PBEsol ΔSCF on r2SCAN+rVV10 geometries predicts that a surface Zr atom (bonded to 6 O, and to Cl of the adsorbate; 1.1 Å below the adsorbate-free surface's top heavy atom) beside the adsorbed product of the step O-H* + AlMe2Cl → O-AlMeCl* + CH4 on monoclinic ZrO2(001) hydroxylated to 7.5 bridged OH groups/nm² (coverage 0.93 per nm²) (remark: its lab check passed, but had no case like this; its calibration, in a metal, may not carry over; the product may have lower forms; less sure for a transition metal in a compound) has a Zr 3d5/2 BE (vs. E_vac of the adsorbate-free surface, one-point calibration to experiment) of 186.25 eV.